compound	symmetry	system	method	distance between the Ni-Al neighbours that the load stretches most (at 12.5% tensile strain) [Å]
Al1 Ni1	Pm-3m, no. 221	under [111] uniaxial tensile stress	r2SCAN meta-GGA	2.787